Simulation summary

reaction Ru(acac)2(CO)2* → Ru(acac)2(CO)* + CO* on Ru(0001) precovered with 4.4 C2H5 per nm², 1.59 nm² cell, acac: acetylacetonate / RPBE//rev-vdW-DF2 (remark: the layer rearranges into a higher form than its reference, and a lower one may exist; the search may have missed a lower arrangement of the layer) / TS energy shift, covered minus clean surface, gas-referenced: 3.26 eV